Relaxed structures from a DFT study of these cases:
- C on O's site with added H near the interface of amorphous SiO2 on amorphous InGaZnO4
- C on O's site near the interface of amorphous SiO2 on amorphous InGaZnO4

They can include metastable forms and reference structures, such as a clean host or a free molecule. Learned potentials proposed many of the starting structures, and made any amorphous part.

A periodic cell (CGa20HIn20O149Si35Zn20, charge +1), relaxed in r2SCAN:
246
Lattice="11 0 0 0 11 0 0 0 26.3236" pbc="T T T"
C 7.028 7.094 0.026
In 8.803 4.601 0.124
O 4.655 10.115 0.124
O 6.747 1.685 0.341
Si 9.604 10.136 0.256
O 7.966 10.179 0.393
O 4.669 3.508 0.459
O 1.462 7.382 0.504
In 5.419 5.575 0.604
Zn 8.791 1.743 0.705
O 2.066 2.377 0.725
O 1.957 10.232 0.694
Ga 6.325 10.963 0.686
Zn 0.448 5.72 0.75
O 10.235 0.496 0.878
O 10.153 8.876 1.121
O 9.604 5.898 1.436
In 8.48 7.636 1.641
In 1.241 0.812 1.854
Ga 0.948 8.6 1.931
Zn 2.96 3.701 1.979
O 9.023 3.167 2.067
O 1.097 4.636 2.285
Zn 4.367 9.549 2.354
O 5.986 10.711 2.432
O 4.33 5.321 2.453
O 2.724 8.504 2.752
Ga 10.649 3.602 2.891
H 5.825 7.454 2.88
O 3.328 0.101 3.078
O 6.045 2.816 3.113
O 0.145 7.416 3.156
O 0.659 10.174 3.166
O 0.411 1.996 3.357
Zn 3.538 6.878 3.41
Zn 7.859 2.449 3.522
O 5.299 7.951 3.523
O 8.168 8.528 3.546
O 3.317 2.788 3.634
Ga 5.488 4.475 3.695
In 4.919 1.228 3.893
O 6.957 5.623 3.908
Zn 7.317 10.249 3.852
Zn 0.778 5.821 4.046
Ga 2.272 9.99 4.114
O 8.524 0.775 4.28
O 10.291 4.463 4.522
In 10.637 0.578 4.716
In 9.995 8.179 4.679
O 2.517 6.158 4.874
Zn 6.886 7.415 4.874
O 5.907 10.742 5.098
Ga 2.583 2.248 5.205
O 1.803 0.558 5.394
O 4.821 4.597 5.414
In 8.336 4.958 5.395
O 7.324 3.107 5.552
O 2.908 9.029 5.556
O 10.712 9.768 5.749
O 8.648 6.992 5.798
O 4.292 1.897 5.965
O 0.289 6.951 6.009
Zn 4.91 9.423 6.062
Ga 3.215 4.983 6.234
O 1.869 3.615 6.289
In 8.028 1.298 6.445
O 10.183 1.828 6.363
Zn 10.866 3.656 6.379
Ga 2.024 7.555 6.359
Ga 5.635 3.459 6.682
O 6.155 7.983 6.739
O 8.206 10.393 7.213
O 9.45 4.797 7.259
O 3.246 6.467 7.347
In 2.002 10.512 7.266
Ga 10.078 6.634 7.426
O 6.172 1.783 7.618
O 6.587 4.922 7.562
Zn 10.067 9.759 7.593
Ga 4.479 1.023 7.729
O 4.185 10.198 7.685
Ga 7.507 8.785 7.793
O 4.026 3.941 7.89
Zn 5.307 6.609 8.03
O 1.601 8.581 7.962
O 2.698 1.327 8.212
O 9.205 8.079 8.229
Zn 10.405 1.655 8.435
O 8.524 2.249 8.453
Ga 2.403 3.109 8.471
O 0.308 10.94 8.484
Ga 7.947 4.077 8.579
O 0.423 6.14 8.697
O 0.551 3.278 8.768
In 2.268 7.065 9.331
Ga 6.795 1.516 9.437
O 4.361 7.694 9.442
O 6.854 9.177 9.486
O 5.004 0.781 9.725
Ga 10.758 4.725 9.651
In 4.77 9.662 9.807
O 6.642 3.343 9.897
Zn 4.88 4.234 9.851
O 8.924 4.974 9.888
Zn 0.909 9.786 10.087
O 3.158 3.127 10.252
O 3.39 5.673 10.543
O 6.189 6.023 10.459
O 2.824 10.197 10.767
O 7.655 0.734 10.852
In 8.345 9.655 10.865
O 10.266 10.439 10.867
In 3.15 1.216 11.002
O 1.338 8.083 11.024
Ga 7.876 5.885 11.188
O 0.486 5.045 11.318
Ga 4.734 6.786 11.285
O 9.758 2.596 11.414
Zn 2.326 4.355 11.502
O 8.91 7.356 11.614
In 7.729 2.714 11.814
Ga 10.559 0.987 11.864
O 1.268 1.666 11.97
O 4.747 8.571 12.01
O 5.695 2.554 12.321
In 0.116 6.976 12.322
Zn 10.527 3.924 12.633
O 7.628 4.694 12.584
In 2.684 9.006 12.743
O 7.548 9.528 12.781
O 4.536 5.782 13.044
O 3.594 1.177 13.08
O 9.91 0.124 13.422
O 2.412 4.247 13.432
O 2.168 6.947 13.355
Si 5.109 1.599 13.534
Zn 8.48 7.94 13.517
Ga 5.745 9.261 13.519
O 5.925 0.191 13.656
Zn 7.9 0.264 13.654
O 10.225 5.585 13.659
O 10.365 8.455 13.65
O 1.34 10.205 13.771
In 5.949 4.297 13.87
Si 3.089 5.694 13.869
In 1.894 2.129 14.001
O 8.203 2.15 13.997
O 10.837 2.736 14.137
Si 10.8 9.936 14.146
O 6.639 7.814 14.37
O 4.082 9.297 14.52
O 5.128 2.605 14.769
Si 9.445 2.59 14.977
Si 9.738 5.514 15.205
O 8.633 6.708 15.428
O 9.073 4.076 15.527
O 6.331 5.371 15.513
O 3.392 5.705 15.456
Si 6.979 6.799 15.612
O 10.308 10.05 15.7
O 2.151 2.162 15.977
Si 4.055 9.792 16.09
O 9.699 1.579 16.21
O 0.013 5.734 16.159
O 5.395 10.667 16.318
O 2.77 10.668 16.499
O 7.892 10.796 16.623
Si 9.499 0.043 16.689
O 4.469 3.812 17.011
Si 3.584 5.139 16.969
O 6.581 7.489 17.013
O 4.152 8.553 17.115
Si 2.506 1.149 17.151
Si 6.494 0.235 17.342
O 6.334 1.84 17.51
O 2.097 4.866 17.575
Si 0.608 5.492 17.63
Si 5.191 7.556 17.85
O 4.387 6.169 17.936
Si 5 2.655 17.978
O 3.8 1.567 18.066
O 1.297 1.06 18.218
O 10.015 10.781 18.19
O 0.724 6.962 18.304
O 10.604 4.559 18.504
O 6.36 10.569 18.82
Si 10.979 0.75 19.062
O 10.08 2.072 19.325
O 5.673 8.066 19.317
O 5.38 3.361 19.409
Si 10.405 3.576 19.776
Si 1.177 7.351 19.787
O 2.696 7.93 19.843
Si 5.836 9.553 19.951
O 0.178 8.467 20.38
O 0.391 0.08 20.473
O 3.238 4.465 20.46
O 4.348 9.897 20.529
O 0.805 3.47 20.587
Si 4.785 4.088 20.706
O 1.117 6.049 20.743
O 9.221 4.109 20.765
Si 1.777 4.628 21.106
Si 3.349 8.755 21.08
O 5.526 5.493 21.166
O 6.79 9.568 21.266
Si 0.586 9.726 21.312
O 2.118 9.495 21.836
O 4.899 3.105 21.985
O 4.142 7.68 22.047
O 6.174 0.899 22.317
Si 8.829 4.016 22.329
Si 5.066 6.405 22.419
O 7.477 3.18 22.589
O 10.64 9.752 22.597
O 1.878 4.548 22.708
Si 6.69 10.415 22.665
Si 6.073 2.407 22.842
O 8.58 5.509 22.947
O 10.101 3.422 23.128
O 8.205 10.595 23.239
O 6.366 6.952 23.292
O 4.29 5.46 23.502
O 8.779 8.081 23.477
Si 9.404 9.583 23.573
Si 7.944 6.743 23.703
O 5.728 9.774 23.783
Si 2.804 4.953 23.937
O 5.642 2.436 24.41
O 0.749 2.158 24.748
Si 10.525 3.219 24.677
O 2.147 6.26 24.656
O 2.89 3.626 24.862
O 2.801 8.96 24.989
O 9.991 9.888 25.041
O 2.99 0.814 25.142
In 5.675 8.412 25.244
Si 2.217 2.254 25.428
O 9.175 2.71 25.432
O 7.955 6.478 25.355
O 10.817 4.61 25.504
Si 2.59 7.454 25.654
Si 3.063 10.344 25.847
Si 5.915 2.912 25.932
O 6.881 4.207 25.934
O 4.107 7.138 26.164

A periodic cell (CGa20HIn20O149Si35Zn20, charge +1), relaxed in r2SCAN:
246
Lattice="11 0 0 0 11 0 0 0 26.3236" pbc="T T T"
O 4.824 10.2 0.035
O 7.515 9.588 0.244
Si 9.207 9.916 0.237
O 6.774 1.734 0.318
Zn 0.63 5.67 0.432
O 4.769 3.596 0.459
O 1.707 7.396 0.588
Zn 8.825 2.092 0.675
O 2.199 2.466 0.67
Ga 6.368 0.02 0.765
O 9.766 5.98 0.752
O 2.147 10.387 0.792
O 9.322 0.332 0.922
In 5.582 5.519 0.857
O 10.071 8.838 1.106
Ga 0.945 8.664 1.906
Zn 2.872 3.86 1.97
In 8.906 7.312 2.047
In 1.881 0.982 2.172
O 8.952 3.324 2.168
O 1.02 4.705 2.188
C 6.904 6.435 2.354
H 6.324 7.35 2.538
O 6.03 10.737 2.516
O 4.125 5.3 2.584
Ga 10.627 3.613 2.826
Zn 4.572 9.386 2.799
O 2.672 8.451 2.881
O 5.94 2.819 3.145
O 10.904 7.424 3.114
O 0.702 10.22 3.111
O 0.345 1.973 3.196
O 3.464 10.934 3.328
O 3.078 2.536 3.446
Zn 7.81 2.545 3.479
O 6.826 5.662 3.633
Ga 5.343 4.445 3.71
Zn 3.622 6.924 3.667
O 8.235 8.694 3.71
Zn 0.779 5.863 3.918
Zn 7.411 10.362 3.914
In 4.999 1.186 4.017
Ga 2.185 9.869 4.18
O 8.509 0.926 4.305
O 5.086 8.162 4.278
O 10.324 4.514 4.485
In 10.611 0.65 4.647
In 9.943 8.241 4.84
O 2.379 6.166 4.938
Zn 6.834 7.589 4.912
Ga 2.55 2.243 5.196
O 6.077 10.863 5.284
O 1.728 0.599 5.378
O 4.769 4.669 5.433
In 8.396 4.957 5.391
O 7.256 3.248 5.523
O 8.486 6.939 5.692
O 2.654 9.046 5.722
O 10.652 9.887 5.782
O 4.264 1.957 5.907
Zn 4.945 9.315 5.998
O 0.146 7.023 6.121
O 10.124 1.907 6.32
O 1.859 3.61 6.272
Ga 3.147 5.037 6.293
In 7.95 1.338 6.401
Zn 10.871 3.699 6.371
Ga 1.863 7.568 6.513
Ga 5.612 3.573 6.734
O 6.207 8.011 6.965
O 9.452 4.838 7.286
In 1.974 10.529 7.263
O 2.991 6.444 7.444
O 8.194 10.553 7.439
O 6.139 1.888 7.59
O 6.599 4.966 7.638
Ga 10.062 6.633 7.596
Zn 10.051 9.862 7.648
O 4.211 10.189 7.598
Ga 4.505 1.007 7.658
O 3.999 3.966 7.883
Ga 7.499 8.916 7.902
O 2.732 1.328 8.152
O 9.192 8.142 8.196
O 1.519 8.651 8.165
Zn 10.355 1.7 8.373
O 8.486 2.292 8.443
Ga 2.386 3.089 8.439
Zn 5.688 6.663 8.388
O 0.311 0.041 8.487
Ga 7.944 4.095 8.622
O 0.545 3.296 8.739
O 0.385 6.168 8.833
Ga 6.795 1.538 9.415
In 2.292 7.03 9.409
O 4.353 7.684 9.483
O 6.849 9.167 9.616
O 5.017 0.778 9.664
Ga 10.773 4.684 9.714
Zn 4.823 4.162 9.848
In 4.753 9.666 9.764
O 6.609 3.366 9.918
O 8.94 4.979 9.92
Zn 0.905 9.711 10.008
O 3.113 3.09 10.227
O 6.282 6.168 10.42
O 3.481 5.608 10.572
O 2.827 10.179 10.726
O 7.657 0.767 10.839
O 10.293 10.402 10.868
In 3.116 1.185 10.972
In 8.342 9.715 10.952
O 1.372 8.065 11.088
Ga 7.921 5.903 11.231
Ga 4.773 6.784 11.321
O 9.759 2.592 11.416
O 0.53 5.018 11.357
Zn 2.362 4.319 11.53
O 8.959 7.357 11.671
Ga 10.557 0.966 11.848
In 7.728 2.696 11.838
O 1.255 1.672 11.963
O 4.753 8.568 12.014
O 5.685 2.554 12.328
In 0.13 6.97 12.363
Zn 10.559 3.897 12.644
O 7.596 4.689 12.58
In 2.679 8.995 12.725
O 7.579 9.538 12.874
O 3.582 1.149 13.042
O 4.555 5.773 13.062
O 9.903 0.121 13.425
O 2.176 6.919 13.375
Si 5.086 1.578 13.517
O 2.448 4.213 13.455
Ga 5.739 9.245 13.518
O 5.912 0.18 13.639
Zn 8.507 7.943 13.565
O 10.23 5.565 13.662
O 10.403 8.46 13.71
O 1.356 10.244 13.743
Zn 7.889 0.247 13.836
In 5.931 4.262 13.882
Si 3.101 5.674 13.882
In 1.886 2.073 13.996
O 8.195 2.159 14.023
O 10.837 2.736 14.155
Si 10.827 9.96 14.154
O 6.591 7.76 14.341
O 4.045 9.254 14.482
O 5.073 2.573 14.762
Si 9.443 2.615 14.989
Si 9.733 5.524 15.201
O 8.616 6.716 15.385
O 9.065 4.096 15.539
O 6.343 5.321 15.528
O 3.401 5.693 15.469
Si 6.958 6.767 15.584
O 10.388 10.114 15.726
O 2.071 2.064 15.976
Si 4.014 9.722 16.054
O 9.694 1.627 16.239
O 10.986 5.77 16.169
O 5.364 10.596 16.23
O 7.892 10.815 16.404
O 2.717 10.566 16.487
Si 9.496 0.081 16.663
O 4.364 3.755 17.016
Si 3.557 5.129 16.985
O 6.591 7.462 16.989
Si 2.439 1.044 17.139
O 4.151 8.48 17.065
Si 6.493 0.204 17.188
O 6.289 1.8 17.349
O 2.06 4.95 17.598
Si 0.569 5.567 17.65
Si 5.202 7.516 17.825
Si 4.947 2.554 17.895
O 4.417 6.121 17.941
O 3.769 1.447 18
O 1.24 0.97 18.227
O 9.875 10.854 18.21
O 0.632 7.056 18.292
O 10.586 4.629 18.543
O 6.453 10.528 18.655
Si 10.9 0.774 19.083
O 5.691 8.065 19.273
O 10.079 2.148 19.353
O 5.366 3.153 19.352
Si 1.198 7.443 19.738
O 2.666 8.131 19.653
Si 10.36 3.661 19.817
Si 5.906 9.577 19.831
O 3.142 4.133 20.355
O 4.432 9.975 20.399
O 0.275 0.092 20.497
O 0.205 8.473 20.488
Si 4.717 3.923 20.594
O 1.329 6.103 20.622
O 0.687 3.584 20.728
O 9.154 4.233 20.779
O 5.324 5.412 20.843
Si 3.392 8.853 20.917
Si 1.816 4.651 21.093
O 6.894 9.653 21.099
Si 0.645 9.778 21.35
O 2.223 9.63 21.728
O 4.111 7.679 21.81
O 4.928 3.067 21.951
Si 5.088 6.416 22.083
Si 8.846 3.998 22.346
O 6.183 0.857 22.385
O 6.563 6.945 22.473
O 7.496 3.162 22.556
Si 6.822 10.388 22.55
O 2.03 4.762 22.687
Si 6.094 2.39 22.828
O 10.872 9.81 22.755
O 10.141 3.319 23.022
O 8.365 10.62 23.007
O 8.939 8.044 23.072
O 8.619 5.412 23.244
O 4.485 5.547 23.349
Si 7.869 6.891 23.386
Si 9.469 9.543 23.461
O 6.012 9.535 23.639
Si 3.047 4.989 23.899
O 5.706 2.503 24.397
Si 10.705 3.268 24.549
O 0.875 2.166 24.705
O 3.077 3.582 24.712
O 2.552 6.204 24.875
O 7.45 6.958 24.969
O 9.697 9.702 25.043
O 3.109 0.829 25.119
O 0.107 4.75 25.077
O 2.971 8.965 25.11
Si 2.355 2.273 25.376
O 9.35 2.971 25.412
In 6.017 8.522 25.352
In 8.824 5.082 25.57
Si 2.918 7.479 25.804
Si 5.997 2.999 25.902
O 6.945 4.332 25.898
Si 3.219 10.397 25.901
O 4.522 7.246 26.271

A periodic cell (CGa20HIn20O149Si35Zn20, charge +2, net moment 1 μB), relaxed in r2SCAN:
246
Lattice="11 0 0 0 11 0 0 0 26.3236" pbc="T T T"
O 4.808 10.208 0.023
O 7.531 9.574 0.249
Si 9.218 9.963 0.203
O 6.782 1.718 0.295
O 4.744 3.511 0.446
Zn 0.523 5.734 0.478
O 1.681 7.409 0.566
Zn 8.81 2.122 0.682
O 2.153 2.501 0.706
In 5.42 5.482 0.735
Ga 6.37 0.011 0.753
O 9.607 5.981 0.829
O 2.132 10.382 0.806
O 9.302 0.357 0.931
O 10.148 8.897 1.033
Ga 1.011 8.75 1.862
Zn 2.716 3.893 2.022
In 9.008 7.443 2.045
In 1.885 1.004 2.188
O 8.924 3.312 2.207
O 0.916 4.752 2.205
C 6.672 6.387 2.286
H 6.533 7.47 2.44
O 4.042 5.283 2.527
O 6.034 10.698 2.502
Zn 4.557 9.386 2.78
Ga 10.581 3.614 2.885
O 2.697 8.479 2.863
O 5.941 2.766 3.129
O 10.939 7.477 3.121
O 0.726 10.258 3.111
O 0.371 2.002 3.238
O 3.466 10.965 3.326
Zn 7.81 2.52 3.524
O 3.103 2.606 3.491
O 6.646 5.717 3.475
Ga 5.203 4.338 3.64
Zn 3.594 6.92 3.646
O 8.251 8.638 3.587
Zn 7.426 10.318 3.88
In 5.037 1.139 4.04
Zn 0.731 5.879 3.973
Ga 2.195 9.892 4.196
O 8.517 0.871 4.314
O 5.072 8.139 4.257
O 10.312 4.503 4.546
In 10.626 0.642 4.653
O 2.384 6.143 4.93
Zn 6.739 7.498 4.931
In 9.918 8.204 4.866
Ga 2.582 2.224 5.224
O 6.101 10.782 5.271
O 1.75 0.581 5.398
O 4.804 4.655 5.399
O 7.275 3.184 5.497
O 8.42 6.879 5.537
In 8.4 4.888 5.569
O 2.673 9.03 5.713
O 10.63 9.862 5.759
O 4.309 1.934 5.914
Zn 4.945 9.282 6.013
O 0.149 6.988 6.121
O 10.142 1.889 6.33
O 1.905 3.595 6.309
Ga 3.19 5.032 6.29
In 7.987 1.296 6.422
Zn 10.921 3.67 6.405
Ga 1.879 7.549 6.502
Ga 5.627 3.527 6.72
O 6.225 7.972 6.974
O 9.534 4.833 7.345
In 2.018 10.502 7.291
O 3.022 6.438 7.431
O 8.223 10.515 7.448
O 6.176 1.849 7.594
O 6.692 4.923 7.57
Zn 10.085 9.832 7.649
O 4.23 10.16 7.613
Ga 4.54 0.975 7.694
Ga 10.166 6.607 7.672
O 4.055 3.962 7.875
Ga 7.516 8.889 7.918
O 2.764 1.321 8.142
O 9.214 8.098 8.134
O 1.511 8.612 8.141
Zn 10.383 1.669 8.398
Ga 2.421 3.083 8.43
Zn 5.727 6.638 8.411
O 0.341 0.011 8.485
O 8.518 2.27 8.458
O 0.572 3.265 8.745
Ga 7.96 4.061 8.674
O 0.458 6.117 8.883
Ga 6.819 1.515 9.432
In 2.333 7.029 9.416
O 4.38 7.673 9.485
O 6.885 9.143 9.633
O 5.041 0.758 9.67
Ga 10.798 4.63 9.75
In 4.789 9.646 9.817
O 6.623 3.349 9.917
Zn 4.841 4.141 9.88
O 8.968 4.979 9.932
Zn 0.917 9.711 10.04
O 3.133 3.079 10.219
O 6.299 6.141 10.404
O 3.506 5.592 10.574
O 2.842 10.172 10.723
O 7.67 0.752 10.858
O 10.3 10.418 10.858
In 3.116 1.179 10.982
In 8.36 9.704 10.999
O 1.387 8.06 11.085
Ga 7.938 5.895 11.244
Ga 4.796 6.766 11.333
O 9.765 2.6 11.41
O 0.552 5 11.38
Zn 2.384 4.305 11.537
O 8.963 7.363 11.669
Ga 10.562 0.973 11.857
In 7.738 2.67 11.877
O 1.262 1.68 11.961
O 4.777 8.562 12.006
O 5.684 2.546 12.319
In 0.149 6.962 12.368
O 7.594 4.678 12.58
Zn 10.564 3.896 12.661
In 2.691 8.989 12.738
O 7.6 9.529 12.917
O 3.585 1.138 13.043
O 4.57 5.768 13.062
O 9.904 0.117 13.421
O 2.191 6.911 13.368
Si 5.092 1.568 13.511
O 2.468 4.204 13.458
Ga 5.752 9.234 13.529
O 5.919 0.172 13.626
Zn 8.523 7.925 13.586
O 10.218 5.57 13.655
O 10.421 8.457 13.7
O 1.362 10.251 13.731
Zn 7.89 0.229 13.916
In 5.938 4.252 13.897
Si 3.114 5.668 13.884
In 1.894 2.067 14.003
O 8.201 2.152 14.036
Si 10.835 9.959 14.148
O 10.842 2.727 14.155
O 6.58 7.728 14.33
O 4.05 9.243 14.477
O 5.085 2.558 14.759
Si 9.453 2.615 14.997
Si 9.736 5.527 15.201
O 8.618 6.718 15.385
O 9.076 4.096 15.54
O 6.359 5.301 15.542
O 3.413 5.693 15.468
Si 6.956 6.755 15.586
O 10.391 10.109 15.718
O 2.07 2.064 15.98
Si 4.013 9.716 16.052
O 9.707 1.625 16.242
O 10.998 5.778 16.154
O 5.367 10.59 16.214
O 7.892 10.827 16.361
O 2.717 10.564 16.476
Si 9.499 0.077 16.654
O 4.357 3.745 17.008
Si 3.556 5.123 16.984
O 6.588 7.461 16.983
Si 2.436 1.038 17.14
O 4.149 8.475 17.062
Si 6.494 0.201 17.171
O 6.284 1.793 17.348
O 2.058 4.951 17.592
Si 0.568 5.572 17.64
Si 5.199 7.508 17.82
Si 4.941 2.548 17.893
O 4.419 6.111 17.94
O 3.765 1.439 18.003
O 1.23 0.955 18.218
O 9.858 10.845 18.202
O 0.626 7.057 18.286
O 10.575 4.634 18.522
O 6.476 10.507 18.628
Si 10.884 0.775 19.069
O 10.063 2.151 19.325
O 5.359 3.16 19.347
O 5.688 8.055 19.269
O 2.66 8.133 19.638
Si 1.192 7.446 19.73
Si 10.346 3.662 19.791
Si 5.909 9.571 19.808
O 3.132 4.144 20.343
O 4.434 9.984 20.363
O 0.25 0.106 20.491
O 0.204 8.483 20.478
Si 4.707 3.94 20.58
O 1.32 6.109 20.622
O 0.671 3.582 20.705
O 9.143 4.234 20.761
O 5.311 5.431 20.834
Si 3.387 8.874 20.889
Si 1.798 4.648 21.074
O 6.889 9.644 21.083
Si 0.644 9.793 21.331
O 2.225 9.663 21.698
O 4.092 7.704 21.803
O 4.919 3.095 21.947
Si 5.063 6.438 22.066
O 6.18 0.877 22.32
Si 8.834 4.023 22.328
O 6.53 6.985 22.473
Si 6.83 10.417 22.511
O 7.492 3.179 22.56
O 2.001 4.732 22.675
O 10.885 9.815 22.746
Si 6.088 2.399 22.799
O 8.379 10.666 22.939
O 10.133 3.382 23.037
O 8.917 8.085 23.064
O 8.594 5.447 23.21
O 4.457 5.569 23.335
Si 7.854 6.924 23.353
Si 9.464 9.586 23.421
O 6.038 9.595 23.641
Si 3.016 5.013 23.873
O 5.696 2.468 24.372
Si 10.658 3.338 24.573
O 0.842 2.257 24.75
O 3.052 3.639 24.748
O 2.491 6.248 24.811
O 7.442 6.969 24.949
O 9.674 9.78 25.004
O 10.998 4.841 25.126
O 2.929 9.003 25.093
O 3.066 0.871 25.162
In 6.009 8.54 25.319
Si 2.329 2.329 25.408
O 9.297 3.02 25.419
In 8.736 5.129 25.543
Si 2.867 7.503 25.75
Si 5.98 2.962 25.876
O 6.874 4.342 25.874
Si 3.199 10.419 25.899
O 4.479 7.256 26.205

A periodic cell (CGa20HIn20O149Si35Zn20, charge +2, net moment 1 μB), relaxed in r2SCAN:
246
Lattice="11 0 0 0 11 0 0 0 26.3236" pbc="T T T"
O 7.601 9.847 0.149
Si 9.309 10.018 0.095
O 6.762 1.817 0.315
O 4.653 10.227 0.277
O 9.669 0.483 0.54
O 4.686 3.623 0.516
O 1.578 7.438 0.509
Zn 8.834 2.133 0.635
Zn 0.534 5.711 0.557
Ga 6.326 0.105 0.714
O 2.131 2.521 0.762
In 5.351 5.644 0.768
O 1.977 10.405 0.811
O 9.66 5.88 1.047
O 10.065 8.985 1.13
C 6.815 7.246 1.277
Ga 0.917 8.762 1.854
Zn 2.96 3.857 2.032
In 8.864 7.491 2.035
In 1.812 1.017 2.202
O 9.028 3.192 2.236
O 1.077 4.736 2.263
Zn 4.46 9.527 2.335
O 6.099 10.854 2.489
O 4.289 5.323 2.605
O 2.643 8.493 2.79
Ga 10.667 3.636 2.887
H 5.884 7.674 2.909
O 10.903 7.496 3.11
O 6.036 2.862 3.202
O 0.709 10.256 3.202
O 3.47 10.969 3.226
O 0.437 2.04 3.391
Zn 7.871 2.43 3.538
O 3.155 2.541 3.492
Zn 3.561 6.943 3.487
O 5.278 8.056 3.585
Ga 5.572 4.54 3.769
O 8.221 8.584 3.819
Zn 7.362 10.286 3.903
In 5.005 1.218 3.968
O 7.003 5.688 4.023
Zn 0.76 5.927 3.968
Ga 2.278 9.879 4.154
O 8.548 0.796 4.372
O 10.345 4.535 4.539
In 10.663 0.608 4.717
O 2.471 6.186 4.889
In 10.029 8.259 4.877
Zn 6.937 7.458 4.976
Ga 2.592 2.24 5.218
O 5.986 10.783 5.211
O 1.835 0.559 5.418
O 4.787 4.585 5.436
In 8.402 4.94 5.43
O 7.312 3.14 5.636
O 2.934 9.004 5.623
O 8.696 6.956 5.94
O 10.801 9.849 5.881
O 4.301 1.929 5.969
O 0.301 6.997 6.077
Zn 4.939 9.438 6.087
Ga 3.185 5.007 6.233
O 1.886 3.612 6.283
O 10.189 1.853 6.392
Zn 10.888 3.67 6.361
Ga 2.026 7.57 6.436
In 8.016 1.294 6.471
Ga 5.634 3.477 6.72
O 6.173 7.995 6.8
O 9.465 4.763 7.326
O 8.208 10.42 7.325
In 1.979 10.529 7.281
O 3.239 6.46 7.378
Ga 10.045 6.639 7.473
Ga 4.487 1.024 7.742
O 6.161 1.8 7.67
O 6.551 4.915 7.671
Zn 10.059 9.814 7.708
O 4.183 10.207 7.704
O 4.023 3.951 7.918
Ga 7.518 8.795 7.866
O 1.618 8.609 8.05
Zn 5.315 6.6 8.053
O 2.719 1.333 8.268
O 9.218 8.107 8.312
Zn 10.412 1.689 8.433
O 8.51 2.229 8.51
Ga 2.417 3.125 8.493
Ga 7.948 4.055 8.618
O 0.336 10.989 8.551
O 0.412 6.157 8.727
O 0.576 3.288 8.79
In 2.264 7.048 9.365
Ga 6.803 1.486 9.478
O 4.366 7.675 9.458
O 6.837 9.156 9.554
Ga 10.758 4.724 9.653
O 5.011 0.762 9.772
Zn 4.892 4.241 9.833
In 4.757 9.65 9.81
O 8.923 4.962 9.922
O 6.634 3.3 9.998
Zn 0.892 9.728 10.073
O 3.174 3.121 10.281
O 6.178 5.988 10.504
O 3.38 5.664 10.559
O 2.811 10.146 10.758
O 7.619 0.72 10.948
In 3.066 1.172 10.894
In 8.312 9.599 10.948
O 10.227 10.364 10.86
O 1.335 8.057 11.067
Ga 7.879 5.889 11.192
O 0.489 5.03 11.323
Ga 4.72 6.787 11.277
O 9.769 2.573 11.405
Zn 2.331 4.342 11.517
O 8.88 7.366 11.65
Ga 10.508 0.926 11.818
O 1.223 1.6 11.92
In 7.766 2.696 11.852
O 4.739 8.546 12.025
In 0.111 6.947 12.343
O 5.699 2.623 12.51
Zn 10.556 3.893 12.627
O 7.657 4.688 12.591
In 2.659 8.97 12.738
O 7.523 9.494 12.886
O 3.564 1.136 13
O 4.497 5.764 13.051
O 9.888 0.099 13.412
O 2.387 4.194 13.444
O 2.138 6.904 13.39
Si 5.036 1.496 13.525
O 10.205 5.552 13.649
Zn 8.486 7.902 13.581
Ga 5.72 9.174 13.558
O 5.881 0.153 13.711
O 10.375 8.438 13.662
Zn 7.883 0.218 13.763
In 5.977 4.434 13.82
O 1.335 10.225 13.751
In 1.811 2.01 13.934
Si 3.05 5.643 13.89
O 8.17 2.124 14.006
O 10.81 2.709 14.143
Si 10.8 9.927 14.137
O 6.594 7.704 14.392
O 4.038 9.21 14.509
O 5.071 2.657 14.683
Si 9.416 2.571 14.981
Si 9.743 5.48 15.2
O 8.637 6.68 15.425
O 9.051 4.057 15.522
O 3.408 5.639 15.465
O 6.359 5.286 15.571
Si 6.987 6.736 15.654
O 10.334 10.046 15.695
O 2.295 1.979 15.858
O 0.028 5.683 16.133
Si 4.005 9.638 16.1
O 9.659 1.557 16.207
O 5.343 10.524 16.298
O 2.706 10.475 16.54
O 7.86 10.741 16.463
Si 9.464 0.011 16.655
O 4.393 3.679 16.962
Si 3.576 5.065 16.979
Si 2.468 0.995 17.103
O 6.613 7.413 17.059
O 4.151 8.374 17.077
Si 6.476 0.131 17.26
O 6.261 1.736 17.356
O 2.082 4.875 17.589
Si 0.58 5.481 17.631
Si 4.938 2.508 17.924
Si 5.208 7.45 17.881
O 3.75 1.411 18.027
O 4.45 6.031 17.952
O 1.18 1.032 18.069
O 9.898 10.763 18.178
O 0.607 6.965 18.28
O 10.584 4.526 18.481
O 6.435 10.497 18.747
Si 10.914 0.728 19.006
O 10.041 2.057 19.3
O 5.668 8.034 19.323
O 5.349 3.149 19.352
Si 1.14 7.362 19.739
O 2.612 8.04 19.655
Si 10.344 3.564 19.763
Si 5.834 9.55 19.912
O 0.395 0.041 20.374
O 3.136 4.112 20.37
O 4.321 9.933 20.365
O 0.148 8.417 20.457
Si 4.709 3.897 20.621
O 1.253 6.021 20.627
O 0.684 3.478 20.655
O 9.135 4.115 20.713
O 5.321 5.38 20.882
Si 3.323 8.787 20.914
Si 1.771 4.568 21.077
O 6.712 9.643 21.259
Si 0.609 9.738 21.291
O 2.155 9.532 21.747
O 4.068 7.643 21.809
O 4.939 3.007 21.947
Si 5.04 6.388 22.115
Si 8.83 3.924 22.289
O 7.522 3.016 22.52
O 6.489 6.946 22.537
O 10.761 9.896 22.636
O 6.038 0.792 22.677
O 1.949 4.634 22.676
Si 6.691 10.319 22.75
Si 6.077 2.378 22.895
O 8.932 8.012 22.853
O 10.154 3.344 23.014
O 8.571 5.364 23.06
O 8.254 10.553 23.134
Si 7.911 6.842 23.252
O 4.391 5.515 23.351
Si 9.422 9.478 23.388
Si 2.921 5.03 23.881
O 5.951 9.435 23.875
O 5.699 2.721 24.436
Si 10.603 3.373 24.575
O 2.346 6.346 24.66
O 0.774 2.283 24.821
O 2.961 3.706 24.834
O 7.673 6.919 24.876
O 9.739 9.452 24.969
O 10.962 4.868 25.149
O 2.812 9.087 25.082
O 3.032 0.913 25.214
O 9.196 3.11 25.368
Si 2.264 2.364 25.463
In 6.186 8.354 25.552
In 8.766 5.208 25.676
Si 2.734 7.555 25.662
Si 3.093 10.449 25.944
Si 5.963 3.102 25.976
O 6.878 4.458 26.105
O 4.302 7.259 26.128
